Calculations on Sr_Ba in monoclinic BaYBSe4 (P21/m) (sublattice concentration 1/8) with DFT (r2SCAN) yield a substitution energy of 0.44 eV. Calculations on a (1 0 0) slab of tetragonal CaIr2GaSi (P4/nmm) (slab thickness = 6.2 Å) with DFT-PBEsol yield a surface energy of 1.66 J/m². With HISS, we obtain for a (1 0 0) slab of tetragonal CoPt4Ni4 (I4/mmm) (slab thickness = 4.0 Å) a density of states within about 0.2 eV of the Fermi level of 0.152 states/eV per atom, a spin polarisation near the Fermi level of 63.56 % and a largest spin moment on one atom of 2.572 μB. Calculations on B_i^0 in hexagonal ScHfN2 (P63/mmc) (32 atoms per supercell) with AM05 yield a density of states within about 0.4 eV of the Fermi level of 0.237 states/eV per atom.